Calculated properties

Compound	System	Theory	Remark	ΔHr at 298 K [eV]
reaction Ir(C2H4)2(acac)(g) + 21/4 O2(g) → Ir(s) + 2 C2H4(g) + 4 CO2(g) + CO(g) + 7/2 H2O(g)	acac: acetylacetonate	CCSD(T) with measured sublimation enthalpies	-	-22.46
reaction 1/3 [CuI]3(g) + BH3(g) → Cu(s) + BH2I(g) + 1/2 H2(g)	-	ωB97M(2) with measured sublimation enthalpies	the same calculation in ωB97M-V missed its lab check	-0.09
the reaction Ru(Me-amd)2(CO)2(g) + 1/3 O3(g) → Ru(s) + 2 CH3NC(CH3)NCH2(g) + 2 CO(g) + H2O(g)	Me-amd: N,N'-dimethylacetamidinate	ωB97M(2) with measured sublimation enthalpies	the same calculation in ωB97M-V missed its lab check	0.84
the reaction 1/2 [ScCl3]2(g) + 5/2 SiH2Cl2(g) → ScSi(s) + 3/2 SiHCl3(g) + 7/2 HCl(g)	-	ωB97M-V with measured sublimation enthalpies and rev-vdW-DF2's formation energy of the solid	this method missed its lab check	3.54
reaction Ni(CH2CHCH2)Cp(g) + 8 H2O2(g) → Ni(s) + 8 CO2(g) + 13 H2(g)	-	ωB97M(2) with measured sublimation enthalpies	the same calculation in ωB97M-V missed its lab check	-22.67
reaction 5 Ti(CH3)Cl3(g) + 18 SiH3N(CH3)2(g) → Ti5Si3(s) + 18 CH3NCH2(g) + 15 SiH3Cl(g) + 11 H2(g) + 5 CH4(g)	-	CCSD(T) with measured sublimation enthalpies and rev-vdW-DF2's formation energy of the solid	-	19.26
the reaction W((CH3)3CN)2(N(CH3)2)2(g) + 12 HCHO(g) → W(s) + 6 C2H2(g) + 12 CO(g) + 21 H2(g) + 2 N2(g)	-	ωB97M-V with measured sublimation enthalpies	this method missed its lab check	16.95
the reaction MoO2(acac)2(g) + 6 SiH(CH3)3(g) → Mo(s) + 5 Si(CH3)3(OH)(g) + 3 CHCCCH(g) + SiO(g) + 7 H2(g) + CH4(g)	acac: acetylacetonate	ωB97M(2) with measured sublimation enthalpies	the same calculation in ωB97M-V missed its lab check	10.54
the reaction MoOCl4(g) + 3 SiH3N(CH3)2(g) → MoSi2(s) + SiCl4(g) + 3 CH3NCH2(g) + 5 H2(g) + H2O(g)	-	CCSD(T) with measured sublimation enthalpies and rev-vdW-DF2's formation energy of the solid	-	-1.92
the reaction Ti(C6H6)2(g) + 2 SiH3Cl(g) → TiSi2(s) + 2 C6H6(g) + 2 H2(g) + 2 HCl(g)	-	ωB97M-V with measured sublimation enthalpies and rev-vdW-DF2's formation energy of the solid	this method missed its lab check	-1.29